compound; space group; case; theory; remark; result
orthorhombic Cd₃Mg₂Se₄Te; Imm2; on the lattice of Mg2Zn3Se4Te; DFT-HSE06; -; calculated direct gap Eg,dir 2.133 eV
tetragonal CoNi₂PtSi₄; I4mm; -1.2% biaxial strain in the (001) plane; MACE-MPA-0 (machine-learned potential); -; "elastic strain energy 2.513 meV/atom; mean biaxial stress (tension positive) -2.776 GPa"
rhombohedral FeNi₂O₆Ta; R3; -; DFT-r2SCAN; doubtful; directionally averaged hole effective mass (harmonic mean) 2.606 m_0
Ag2CdGeSSe3; Cm; -; LMBJ; -; calculated direct gap Eg,dir 1.098 eV